Computed values

| compound | space group | method | result |
|---|---|---|---|
| Ca4PAsBr2 | P2/m | PET-OMAD-S (machine-learned potential) | isotropic shear modulus μ (Hill approximation) 21.60 GPa; Hill-averaged Young's modulus 53.53 GPa; Poisson's ratio from the Hill-averaged bulk and shear moduli 0.239; vL (polycrystal) 4.365 km/s; polycrystalline transverse sound velocity 2.555 km/s; θD^el 282.1 K |
| Cd2MgZn3S2Se4 | P1 | PET-MAD-S 1.6+D3(BJ) (machine-learned potential) | isotropic shear modulus μ (Hill approximation) 22.59 GPa; Hill-averaged Young's modulus 60.28 GPa; ω_max(Γ) of the simulation cell 358.0 cm^-1; ΔE_mix vs. Imm2 CdZn2SSe2 and Imm2 CdMg2SSe2 5.140 meV per atom; Poisson's ratio from the Hill-averaged bulk and shear moduli 0.334; vL (polycrystal) 4.332 km/s |